Within MACE-MPA-0 (machine-learned potential), a neutral vacant Co site in SrCoSi (space group P4/nmm, tetragonal) (24 atoms per supercell, pure elements as reference) is found to have a defect formation enthalpy ΔH<sub>f</sub> of 1.2 eV.
B substituting for Ge (4-fold site) in Ti4Pt3NiGe4 (space group P-4m2) (25% B) was studied in r2SCAN, where its cell parameter a equals 4.079 Å, its cell parameter along the c axis equals 11.70 Å, its average bond length at the dopant site (4 nearest neighbors) equals 2.463 Å and its relative change in volume per atom equals -3.923 %.